Simulation summary

formula; system; functional; remark; ¹¹⁵In Fermi contact hyperfine coupling [MHz]; smallest-magnitude principal value of the ¹¹⁵In hyperfine tensor [MHz]; ¹¹⁵In HFCC (intermediate-magnitude principal component) [MHz]; ¹¹⁵In hyperfine coupling tensor principal component (largest in magnitude) [MHz]
amorphous InGaZnO4 cooled from the melt at 270 K/ps; "In atom (neighbours O at 2.05, 2.06, 2.12, 2.27 and 2.33 Å; nearest metal In at 3.28 Å; 6.58 Å from the defect) at an O vacancy holding one H (charge 0; as H on metal; the missing O was bonded to 2 In and 1 Zn; nearest metals In at 2.0 Å, Zn at 2.1 Å, In at 2.6 Å, Ga at 3.2 Å and Ga at 3.3 Å)"; HSE06 on r2SCAN geometries; "not checked against measurements; a learned potential made the glass; it may ionize in a larger cell; this method's Ga and In couplings were 30 to 70% too small in two measured radicals; the isotropic part lacks core polarization; this form is never the stable one in HSE06"; 304; 299; 299; 314
amorphous In-Ga-Zn oxide (In:Ga:Zn = 1:2:1); "In atom (neighbours O at 2.09, 2.14, 2.14 and 2.14 Å; nearest metal Ga at 3.13 Å; 1.73 Å from the defect) with the most spin in its sphere at an O vacancy with one H 3.7 Å away (charge 0; as H on metal; the missing O was bonded to 1 In and 2 Ga; the metals nearest to the vacant site are In at 1.7 Å, Ga at 1.8 Å, In at 2.7 Å, Ga at 2.8 Å and Ga at 3.2 Å)"; HSE06 on r2SCAN geometries; "not checked against measurements; a learned potential made the glass; it may ionize in a larger cell; this method's Ga and In couplings were 30 to 70% too small in two measured radicals; the isotropic part lacks core polarization; this form is never the stable one in HSE06"; 2393; 2328; 2331; 2522
amorphous indium gallium oxide with an atomic In:Ga ratio of 1:1; "In atom (neighbours O at 2.10, 2.12, 2.18, 2.24, 2.26 and 2.44 Å; nearest metal Ga at 3.06 Å; 4.8 Å from the defect) at an O vacancy with one H 3.2 Å away (charge 0; as H on metal; the missing O was bonded to 1 In and 2 Ga; the metals nearest to the vacant site are In at 1.6 Å, Ga at 2.0 Å, Ga at 2.7 Å, Ga at 3.5 Å and In at 3.7 Å)"; HSE06 on r2SCAN geometries; "not checked against measurements; a learned potential made the glass; this method's Ga and In couplings were 30 to 70% too small in two measured radicals; the isotropic part lacks core polarization; this form is never the stable one in HSE06"; 43.0; 40.4; 41.1; 47.6
amorphous In-Ga oxide (In:Ga = 1:2); "In atom (neighbours O at 2.08, 2.12, 2.19, 2.21, 2.21 and 2.45 Å; nearest metal Ga at 3.28 Å; 5.79 Å from the defect) at an O vacancy holding one H (charge 0; as H on metal; the missing O was bonded to 1 In and 2 Ga; nearest metals Ga at 1.7 Å, Ga at 1.9 Å, Ga at 3.0 Å, Ga at 3.2 Å and In at 3.3 Å)"; HSE06 on r2SCAN geometries; "not checked against measurements; a learned potential made the glass; it may ionize in a larger cell; this method's Ga and In couplings were 30 to 70% too small in two measured radicals; the isotropic part lacks core polarization; this form is never the stable one in HSE06"; 107; 105; 105; 110
amorphous In-Ga-Zn oxide (In:Ga:Zn = 10:1:1); "In atom (neighbours O at 2.08, 2.15, 2.22, 2.24 and 2.62 Å; nearest metal In at 3.13 Å; 3.65 Å from the defect) with the most spin in its sphere at an O vacancy (charge +1; the missing O was bonded to 3 In; nearest metals In at 2.2 Å, In at 2.3 Å, In at 2.8 Å, Zn at 3.6 Å and In at 3.7 Å)"; HSE06 on r2SCAN geometries; "not checked against measurements; a learned potential made the glass; it may ionize in a larger cell; this method's Ga and In couplings were 30 to 70% too small in two measured radicals; the isotropic part lacks core polarization; this form is never the stable one in HSE06"; 3116; 3054; 3057; 3236
amorphous In-Ga-Zn-O (In:Ga:Zn = 5:1:6); "In atom (neighbours O at 2.06, 2.12, 2.18 and 2.27 Å; nearest metal Zn at 2.75 Å; 2.03 Å from the defect) with the most spin in its sphere at an O vacancy holding one H (charge 0; as H on metal; the missing O was bonded to 2 In and 2 Zn; nearest metals Zn at 1.9 Å, In at 2.0 Å, In at 2.0 Å, Zn at 2.3 Å and Zn at 3.1 Å)"; HSE06 on r2SCAN geometries; "not checked against measurements; a learned potential made the glass; it may ionize in a larger cell; this method's Ga and In couplings were 30 to 70% too small in two measured radicals; the isotropic part lacks core polarization; this form is never the stable one in HSE06"; 2641; 2565; 2571; 2787
amorphous In-Ga-Zn-O (In:Ga:Zn = 3:1:1); "In atom (neighbours O at 2.11, 2.16, 2.17, 2.17, 2.22 and 2.35 Å; nearest metal Zn at 2.95 Å; 3.39 Å from the defect) at an O vacancy with one H 2.4 Å away (charge 0; as H on metal; the missing O was bonded to 3 In and 1 Ga; the metals nearest to the vacant site are Ga at 1.6 Å, In at 2.3 Å, In at 2.5 Å, In at 3.6 Å and Ga at 3.8 Å)"; LAK on r2SCAN geometries; "not checked against measurements; a learned potential made the glass; it may ionize in a larger cell; the isotropic part lacks core polarization; this form is never the stable one in HSE06"; 86.0; 81.0; 82.0; 96.0
amorphous form of In2O3; "In atom (neighbours O at 2.07, 2.09, 2.17, 2.18 and 2.30 Å; nearest metal In at 3.14 Å; 5.12 Å from the defect) at an O vacancy with one H 3.3 Å away (charge 0; as H on metal; the missing O was bonded to 3 In; the metals nearest to the vacant site are In at 1.6 Å, In at 2.1 Å, In at 2.4 Å, In at 3.1 Å and In at 3.8 Å)"; HSE06 on r2SCAN geometries; "not checked against measurements; a learned potential made the glass; this method's Ga and In couplings were 30 to 70% too small in two measured radicals; the isotropic part lacks core polarization; this form is never the stable one in HSE06"; 110; 107; 107; 116